{"formula": "Ba3MgSb2O9", "sg": "P63/mmc", "xc": "DFT (r2SCAN)", "optical dielectric constant calculated with r2SCAN": 3.69}
{"formula": "Ba₃La₄O₉", "sg": "R3", "xc": "DFT (r2SCAN)", "optical dielectric constant calculated with r2SCAN": 3.96}
{"formula": "Ba₄PdO₆", "sg": "R3̄c", "xc": "DFT (r2SCAN)", "optical dielectric constant calculated with r2SCAN": 4.84}
{"formula": "Ba₈SnGe₇O₂₄", "sg": "P1", "xc": "DFT (r2SCAN)", "optical dielectric constant calculated with r2SCAN": 3.10}
{"formula": "Cu₂CdSnTeS₃", "sg": "Cm", "xc": "DFT (r2SCAN)", "optical dielectric constant calculated with r2SCAN": 11.36}
{"formula": "Sc2Zr8O19", "sg": "P-4m2", "xc": "DFT (r2SCAN)", "optical dielectric constant calculated with r2SCAN": 5.01}
{"formula": "BaCu₂GeSe₄", "sg": "P3₁21", "xc": "DFT (r2SCAN)", "optical dielectric constant calculated with r2SCAN": 8.68}
{"formula": "CdI2-type tin diselenide", "lab value": "electronic permittivity = 9.4 (along c, infrared reflectivity)", "xc": "DFT (r2SCAN)", "optical dielectric constant calculated with r2SCAN": 9.22}
{"formula": "Cu₂SiTe₃", "sg": "Cc", "xc": "DFT (r2SCAN)", "optical dielectric constant calculated with r2SCAN": 14.43}
{"formula": "CuIn₂Ga₂Sb₂PTe₂", "sg": "I4̄m2", "xc": "DFT (r2SCAN)", "optical dielectric constant calculated with r2SCAN": 14.73}
{"formula": "KMgBO₃", "sg": "P2₁3", "xc": "DFT (r2SCAN)", "optical dielectric constant calculated with r2SCAN": 2.37}
{"formula": "Ag2CO3", "sg": "P21/m", "xc": "DFT (r2SCAN)", "optical dielectric constant calculated with r2SCAN": 4.23}
{"formula": "Hf₃GeO₈", "sg": "I4̄2m", "xc": "DFT (r2SCAN)", "optical dielectric constant calculated with r2SCAN": 4.52}
{"formula": "InVO₄ (indium vanadate)", "sg": "I4₁/amd", "xc": "DFT (r2SCAN)", "optical dielectric constant calculated with r2SCAN": 4.44}
{"formula": "In₇AlP₈", "sg": "F4̄3m", "xc": "DFT (r2SCAN)", "optical dielectric constant calculated with r2SCAN": 9.20}
{"formula": "BiIn₂AsS₆", "sg": "P2₁", "xc": "DFT (r2SCAN)", "optical dielectric constant calculated with r2SCAN": 8.51}
{"formula": "AgAlGeSe₄", "sg": "I4̄", "xc": "DFT (r2SCAN)", "optical dielectric constant calculated with r2SCAN": 7.11}
{"formula": "CaYF₅", "sg": "C2/c", "xc": "DFT (r2SCAN)", "optical dielectric constant calculated with r2SCAN": 2.39}
{"formula": "Ba₇Nb₄MoO₂₀", "sg": "P3m1", "xc": "DFT (r2SCAN)", "optical dielectric constant calculated with r2SCAN": 4.13}
{"formula": "ThTa2O7", "sg": "C2/m", "xc": "DFT (r2SCAN)", "optical dielectric constant calculated with r2SCAN": 4.97}
{"formula": "NH4(HF)3F", "sg": "R3c", "xc": "DFT (r2SCAN)", "optical dielectric constant calculated with r2SCAN": 1.85}
{"formula": "RbNa3Li12Si4O16", "sg": "I4/m", "xc": "DFT (r2SCAN)", "optical dielectric constant calculated with r2SCAN": 2.55}
{"formula": "Zn₄SeS₃", "sg": "R3m", "xc": "DFT (r2SCAN)", "optical dielectric constant calculated with r2SCAN": 5.67}
{"formula": "beta-lithium arsenate", "xc": "DFT (r2SCAN)", "optical dielectric constant calculated with r2SCAN": 2.66}